DFT results

## otherwise clean Si(001)-2×1 with rebonded SB steps, reaction Br* + H* → HBr(g) (recombinative desorption) at two neighbouring rebonded atoms at a step's foot (Si-Br and Si-H), 4.73 nm² cell
r²SCAN+rVV10 results
remark: not checked against measurements; a structure isn't fully relaxed; other bonds change too; the steps were kept buckled, though a level form with spins is lower in some methods
E_rxn to fully separated products: 3.20 eV

## 3C-silicon carbide, Feᵢ, charge +2, no free-carrier scattering, 1e20 defects/cm³
HSE06 (partly with r²SCAN force constants) + T-matrix and Boltzmann transport results
remark: the same calculation in r2SCAN missed its lab check on dopants that give free carriers; the defect's scattering is probably a little low
average phonon-defect relaxation rate 1/τ at 2 THz, force-constant change only: 0.035 ns⁻¹
average phonon-defect relaxation rate 1/τ at 3 THz, force-constant change only: 0.20 ns⁻¹
average phonon-defect relaxation rate 1/τ at 4 THz, force-constant change only: 0.71 ns⁻¹
average phonon-defect relaxation rate 1/τ at 6 THz, force-constant change only: 5.2 ns⁻¹
average phonon-defect relaxation rate 1/τ at 8 THz, force-constant change only: 65 ns⁻¹
average phonon-defect relaxation rate 1/τ at 12 THz, force-constant change only: 110 ns⁻¹

## SiO₂ film on (11̄00)-oriented 4H-SiC, mean line of the regular Si atoms inside the 4H-SiC in a stack
PBEsol ΔSCF on HSE06 geometries results
remark: one small model of the interface
Si 2p XPS peak position in binding energy (4H-SiC VBM at zero, calibrated to one measured peak): 99.80 eV

## amorphous HfO₂ with 6.7 OH/nm², inhibitor layer of ethanol (bound by EtOH + OH* → C2H5O* + H2O), 1.19 nm² cell
HSE06-D3(BJ)//r²SCAN+rVV10 results
remark: r2SCAN+rVV10 missed its lab check on layers' densities and losses; one patch of a glass that a learned potential made
full-layer coverage, until sites run out or further molecules gain over 0.7 eV less than the first: 5.9 molecules per nm²

## In₂O₃(111) (bixbyite, fluorinated, F coverage 10.1 nm⁻²), surface F atom (bonded to In; level with the surface's top heavy atom)
HSE06 ΔSCF on r²SCAN+rVV10 geometries results
remark: its lab check passed, but had no case like this; one of several forms of this termination
EB(F 1s) (E_vac = 0, calibrated to one experimental line): 688.62 eV

## gas-phase reaction Si(OMe)3(hfac) → Si(OMe)3 + hfac, hfac: hexafluoroacetylacetonato
a collision-limit estimate on CCSD(T)//PBE0-D3(BJ) results
remark: not checked against measurements
upper limit of log10 k∞ (k∞ in s⁻¹) at 200 °C: -30.9
upper limit of log10 k∞ (k∞ in s⁻¹) at 300 °C: -21.8
upper limit of log10 k∞ (k∞ in s⁻¹) at 400 °C: -15.4

## gaseous O2, name: oxygen
ωB97M-V without VV10//ωB97X-D3(BJ) results
permanent dipole moment (PDM): 0.00 D

## an isolated pair of neutral Zn and Mo atoms, lowest electronic state found, head-on collision, by centre-of-mass energy
scalar-relativistic r²SCAN results
remark: not checked against measurements
turning-point distance for a collision energy of 1 eV: 2.110 Å
turning-point distance for a collision energy of 3 eV: 1.917 Å
turning-point distance for a collision energy of 10 eV: 1.630 Å
turning-point distance for a collision energy of 30 eV: 1.351 Å
turning-point distance for a collision energy of 100 eV: 1.065 Å
turning-point distance for a collision energy of 300 eV: 0.825 Å